Simulation summary

compound & symmetry & case & method & remark & result \\
\hline
α-Al2O3 & R-3c & C on O's site next to Si on Al's site, charge +2, spin 1/2, about C1 symmetry, nucleus: O with 4 Al at 1.83 to 1.99 Å, 2.51 Å from the atom with the most spin & r2SCAN on HSE06 geometries & in a test radical the isotropic part was over 25% off the all-electron value & isotropic ¹⁷O hyperfine coupling a -21.2 MHz; axial ¹⁷O hyperfine coupling b (A∥ = a + 2b) -9.85 MHz \\
m-hafnium oxide & - & pair made of Y on the Hf site and Zr on the Hf site (Y_{Hf}–Zr_{Hf}), charge +1, spin 1, about C1 symmetry, nucleus: O with 2 Hf at 2.10 to 2.12 Å, 1 Y at 2.25 Å and 1 O at 2.27 Å, 2.65 Å from the atom with the most spin & HSE06 & - & isotropic ¹⁷O hyperfine coupling a -31.7 MHz; axial ¹⁷O hyperfine coupling b (A∥ = a + 2b) -38.6 MHz; quadrupole coupling eQVzz/h of ¹⁷O -8.87 MHz; field-gradient asymmetry η 0.20; net spin on the atom (in its Voronoi cell) 0.493 electrons; net s spin on the atom (in its PAW sphere) 0.011 electrons \\
ZnO (zinc oxide) & - & pair made of Ag on the Zn site and Na on the Zn site (Ag_{Zn}–Na_{Zn}), charge 0, spin 1, about Cs symmetry, nucleus: O with 2 Zn at 1.95 Å, 1 Ag at 2.06 Å and 1 Na at 2.24 Å, 2.06 Å from the atom with the most spin & DD-PBE0 on HSE06 geometries & - & isotropic ¹⁷O hyperfine coupling a -21.9 MHz; axial ¹⁷O hyperfine coupling b (A∥ = a + 2b) -32.1 MHz; quadrupole coupling eQVzz/h of ¹⁷O -8.33 MHz; net spin on the atom (in its Voronoi cell) 0.428 electrons \\
monoclinic ZrO2 & P21/c & F on O's site next to F on O's site, charge +1, spin 1/2, on the O site with 3 Zr at a mean 2.09 Å and the O site with 3 Zr at a mean 2.09 Å, about C1 symmetry, nucleus: O with 4 Zr at 2.16 to 2.26 Å, 3.91 Å from the atom with the most spin & r2SCAN on HSE06 geometries & in a test radical the isotropic part was over 25% off the all-electron value & isotropic ¹⁷O hyperfine coupling a -2.87 MHz; axial ¹⁷O hyperfine coupling b (A∥ = a + 2b) -2.76 MHz \\
ordered Hf₀.₅Zr₀.₅O₂ & Pc, No. 7 & pair made of La on the Hf site and Si on the Hf site (La_{Hf}–Si_{Hf}), polar orthorhombic phase, Hf and Zr in alternate (001) planes, charge 0, spin 1/2, about C1 symmetry, nucleus: O with 2 Hf at 2.07 to 2.12 Å and 1 Zr at 2.14 Å, 2.55 Å from the atom with the most spin & DD-PBE0 on HSE06 geometries & a lower, rearranged state exists & isotropic ¹⁷O hyperfine coupling a -9.19 MHz; axial ¹⁷O hyperfine coupling b (A∥ = a + 2b) -9.30 MHz; quadrupole coupling eQVzz/h of ¹⁷O 1.51 MHz; net spin on the atom (in its Voronoi cell) 0.053 electrons \\
MgO & Fm-3m & Li on Mg's site next to Li on Mg's site, charge 0, spin 1, about D2h symmetry, nucleus: O with 4 Mg at 2.09 to 2.12 Å and 2 Li at 2.38 to 2.39 Å, with the most spin, mean of 2 alike & DD-PBE0 on HSE06 geometries & HSE06, which gave the structure, may spread the hole too far & isotropic ¹⁷O hyperfine coupling a -20.6 MHz; axial ¹⁷O hyperfine coupling b (A∥ = a + 2b) -60.0 MHz; quadrupole coupling eQVzz/h of ¹⁷O -15.9 MHz; net spin on the atom (in its Voronoi cell) 0.800 electrons \\
cubic Y2O3 & Ia-3 & F on O's site next to Zr on Y's site, charge -1, spin 1/2, on the Y site with 6 O at a mean 2.28 Å, about C1 symmetry, nucleus: O with 4 Y at 2.22 to 2.30 Å, 4.07 Å from the atom with the most spin & r2SCAN on HSE06 geometries & in a test radical the isotropic part was over 25% off the all-electron value & isotropic ¹⁷O hyperfine coupling a -19.3 MHz; axial ¹⁷O hyperfine coupling b (A∥ = a + 2b) -4.14 MHz \\
hafnon (hafnium silicate) & - & pair made of La on the Hf site and P on the Si site (La_{Hf}–P_{Si}), charge -1, spin 1/2, about C1 symmetry, nucleus: O with 1 P at 1.67 Å and 2 Hf at 2.07 to 2.21 Å, 1.67 Å from the atom with the most spin & HSE06 & this charge is never the stable one & isotropic ¹⁷O hyperfine coupling a -136 MHz; axial ¹⁷O hyperfine coupling b (A∥ = a + 2b) -26.7 MHz; quadrupole coupling eQVzz/h of ¹⁷O -4.07 MHz; field-gradient asymmetry η 0.24; net spin on the atom (in its Voronoi cell) 0.164 electrons; net s spin on the atom (in its PAW sphere) 0.015 electrons \\